Calculated properties

At the LDA level, the Li<sub>2</sub>BiNbO<sub>6</sub>(11-20) surface (R-3, #148) (7.7 Å film) shows an electron affinity of 6.2 eV. At the PBEsol level, a sheet of W2MoS3Se3 (remark: doubtful) shows an electron affinity of 3.6 eV. According to PBE+D3, a 2D form of InGa<sub>3</sub>Se<sub>4</sub> (Cm, #8) (2 layers) (remark: doubtful) has an electron affinity of 4.3 eV. According to HSE06@PBE, a 2D form of alpha-HgI<sub>2</sub> (P4<sub>2</sub>/nmc, #137) (3 layers) has an electron affinity of 4.3 eV. According to HSE06@PBE, the NaBiS<sub>2</sub>(010) surface (Fdd2, #43) (11.6 Å film) has an electron affinity of 3.8 eV. According to r2SCAN, a 2D form of ZnTiAs<sub>2</sub>S<sub>8</sub> (C2, #5) (2 layers) has an electron affinity of 5.5 eV. According to PBEsol+D3(BJ), the (11-20) surface of Cd4HgS5 (R3m) (4.1 Å film) has an electron affinity of 3.6 eV. According to PBE, a 2D form of MoS<sub>2</sub> has an electron affinity of 4.3 eV. According to RPBE+D3, the In<sub>2</sub>AlPAs<sub>2</sub>(010) surface (Cm, #8) (6.3 Å film) has an electron affinity of 4.4 eV. According to r²SCAN+SOC, the Ga<sub>3</sub>PBi<sub>2</sub>(100) surface (Imm2, #44) (4.2 Å film) has an electron affinity of 3.6 eV. According to rev-vdW-DF2, a sheet of Ge2SSe (Pmc21) (2 layers) (remark: doubtful) has an electron affinity of 3.6 eV. According to r2SCAN, the InAlGaAs<sub>3</sub>(110) surface (C222<sub>1</sub>, #20) (5.5 Å film) has an electron affinity of 4.1 eV. According to PBE0@PBE, the MgZnO<sub>2</sub>(11-20) surface (P3m1, #156) (9.9 Å film) has an electron affinity of 3.1 eV. According to r2SCAN, a 2D form of SnGeO<sub>4</sub> has an electron affinity of 5.3 eV. According to PW91, the (001) surface plane of clausthalite (PbSe) (9.2 Å film) has an electron affinity of 3.7 eV. In experiments on PbSe (Fm-3m), the electron affinity is 4.2 eV. At the SCAN level, the chalcopyrite AgGaSe<sub>2</sub>(110) surface (8.4 Å film) shows an electron affinity of 4.1 eV. At the HSE06 level, the (010) surface of ZrTiO4 (P21212) (10.3 Å film) shows an electron affinity of 3.3 eV. At the PBE level, the RuTe<sub>2</sub>(001) surface (Pa-3, #205) (12.9 Å film) shows an electron affinity of 4.5 eV. At the HSE06@PBE level, the Ga<sub>5</sub>P<sub>2</sub>As<sub>3</sub>(100) surface (Imm2, #44) (5.9 Å film) shows an electron affinity of 4.6 eV. At the LDA level, the Ga<sub>2</sub>AlAsSb<sub>2</sub>(11-20) surface (P3m1, #156) (4.2 Å film) shows an electron affinity of 4.0 eV. At the PBE+D3(BJ) level, a 2D form of AlGaCl<sub>6</sub> (C2, #5) (2 layers) shows an electron affinity of 4.0 eV. At the PBE level, a 2D form of PbS shows an electron affinity of 2.8 eV. According to LDA, the InGaZnO<sub>4</sub>(11-20) surface (R3m, #160) (8.3 Å film) has an electron affinity of 5.1 eV. At the PBE+D3(BJ) level, a 2D form of HfSnS<sub>4</sub> (C2/m, #12) (2 layers) shows an electron affinity of 6.2 eV.